Computed values

Formula & Space group & Theory & Result \\
\hline
SnInNi & F-43m & r2SCAN & D_calc 8.287 g/cc; average nearest-neighbor distance 2.669 Å; average bond length from Sn to its 4 closest atoms 2.669 Å; average bond length from In to its 4 closest atoms 2.669 Å \\
ordered Rb0.5K1.5TeBr4I2 & Pm & HSE06 & D_calc 3.714 g/cc; average nearest-neighbor distance 2.928 Å; lattice parameter a 8.075 Å; b-axis lattice constant 7.825 Å; c-axis length 11.36 Å; lattice parameter β (conventional cell) 92.11 ° \\
Hg2MgZnSe4 & I-4 & PBEsol & D_calc 6.331 g/cc; average nearest-neighbor distance 2.515 Å; lattice parameter a 5.952 Å; c-axis length 11.95 Å; average bond length from Zn to its 4 closest atoms 2.447 Å; average bond length from Mg to its 4 closest atoms 2.569 Å \\
ZrMgK2Se4 & P2/m & r2SCAN & D_calc 4.027 g/cc; average nearest-neighbor distance 2.849 Å; lattice parameter a 6.959 Å; b-axis lattice constant 4.003 Å; c-axis length 7.898 Å; lattice parameter β (conventional cell) 107.2 ° \\
AgHg2GaSe3S & Cm & r2SCAN & D_calc 6.695 g/cc; average nearest-neighbor distance 2.448 Å; lattice parameter a 8.527 Å; b-axis lattice constant 8.525 Å; c-axis length 7.145 Å; lattice parameter β (conventional cell) 125.9 ° \\
Ti8Mn2CoRh5 & I4/mmm & PBEsol & D_calc 8.042 g/cc; average nearest-neighbor distance 2.591 Å; lattice parameter a 4.252 Å; c-axis length 24.35 Å; average bond length from Rh to its 14 closest atoms 2.806 Å; average bond length from Co to its 14 closest atoms 2.785 Å \\
GaOs3Co & Cm & PBEsol & D_calc 17.55 g/cc; average nearest-neighbor distance 2.565 Å; lattice parameter a 8.357 Å; b-axis lattice constant 3.734 Å; c-axis length 5.839 Å; lattice parameter β (conventional cell) 133.4 ° \\
Ga2PtNiMo12 & Fm-3 & r2SCAN & D_calc 10.66 g/cc; average nearest-neighbor distance 2.526 Å; lattice parameter a 9.875 Å; average bond length from Pt to its 12 closest atoms 2.798 Å; average bond length from Ni to its 12 closest atoms 2.732 Å \\